Task: estimate the PBEsol on rescaled r2SCAN geometries result for decohesion at a (111) layer of interstitial carbon atoms in CoSi2 (Fm-3m, #225) (fluorite lattice, C sheet at 2.05 per nm² = 1 per 4 2D primitive cells, neutral cell, interplanar spacing at the cut 1.53 Å, Si termination on both cleaved faces) (remark: not checked against measurements).
Answer: change in work of separation per C solute atom vs. the undoped crystal, without surface relaxation -0.35 eV, critical stress σc for rigid cleavage, estimated at the r²SCAN peak-stress opening 28.4 GPa and estimated change in peak cohesive stress (σ_max − σ_max,pure)/σ_max,pure at the r2SCAN peak-traction opening -2.5 %